DFT results

1. TbPt4In (space group F-43m), (110) surface, ending in half a plane of Pt over TbPt2In: r2SCAN outward relaxation of surface Pt atoms relative to the slab center -0.30 Å
2. β-barium hexafluorozirconate(111) surface, F (out of BaF₂) termination above F, BaF (out of BaF₂) and Zr: r2SCAN outward relaxation of surface F atoms relative to the slab center 0.02 Å
3. CoWB(210) surface (space group Pnma), B termination above W: r2SCAN outward relaxation of surface B atoms relative to the slab center -0.10 Å
4. CuGe₂As₃(010) surface (space group Cc), CuGeAs₂ termination above Ge₂As₂: r2SCAN outward relaxation of surface Ge atoms relative to the slab center -0.49 Å, outward relaxation of surface Cu atoms relative to the slab center -0.48 Å, outward relaxation of surface As atoms relative to the slab center 0.09 Å
5. B2 AuY(100) surface (space group Pm3̄m), half a plane of Au termination above Y: r2SCAN outward relaxation of surface Au atoms relative to the slab center -0.27 Å
6. Mo₃Cs₂As₃(112̄0) surface (space group P6̄m2), 2 As termination above Cs: r2SCAN+rVV10 outward relaxation of surface As atoms relative to the slab center 0.08 Å
7. SnBeAsP(001) surface (space group I2₁2₁2₁), half a plane of As termination above BeSn: r2SCAN outward relaxation of surface As atoms relative to the slab center 0.02 Å
8. Co₄TbB(101̄1) surface (space group P6/mmm), half a plane of Tb termination above Co: r2SCAN outward relaxation of surface Tb atoms relative to the slab center -0.03 Å